DFT results

| formula | case | functional | remark | result |
|---|---|---|---|---|
| free-standing (001) slab of polar orthorhombic (Pca21) ZrO2 with 8 cation layers | polar along c, both faces bare and identified by their as-cleaved polarity | r2SCAN on r2SCAN+rVV10 geometries | not checked against measurements; the film left that phase as it relaxed, and what it became depends on the search | slab energy in excess of the bulk crystal divided by the total area of both surfaces 1.506 J m-2; ΔE vs. bulk monoclinic (P21/c) 363.5 meV per cation; electron potential energy in vacuum outside the positive polar surface minus that outside the negative one -0.04 eV |
| a free-standing (001) film of 6 cation layers cut from polar orthorhombic (Pca21) HfO2 | polar axis c, with 1 × (O replaced by 2 F) on each face per 26 Å² cell, faces named by its polarization as cut | HSE06 on r2SCAN+rVV10 geometries | not checked against measurements; the film left that phase as it relaxed, and what it became depends on the search | slab excess energy over the bulk crystal and isolated HF and H2O at 0 K, divided by the combined area of both faces -0.052 J m-2; ΔE vs. bulk m-phase (P21/c) and free HF and H2O at 0 K 58.2 meV per cation; electron potential energy in vacuum outside the positive polar surface minus that outside the negative one -0.13 eV |
| free-standing (101) slab of polar orthorhombic (Pca21) Hf0.5Zr0.5O2 with 8 cation layers | polar c axis, alternating Hf and Zr planes, 1×2 supercell, 3 F⁻ adsorbed on the positive surface and 3 O replaced by F on the negative surface per 74 Å² cell | one-shot HSE06 on r2SCAN+rVV10 orbitals and geometries | not checked against measurements; includes the effect of the field from its faces' net charge | slab excess energy over the bulk crystal and isolated HF and H2O at 0 K, divided by the combined area of both faces 0.785 J m-2; ΔE vs. bulk m-phase (P21/c) and free HF and H2O at 0 K 291.5 meV per cation; reaction energy per pair of surface charges added to the bare film, consuming HF and releasing H2O (negative = favorable) -3.119 eV |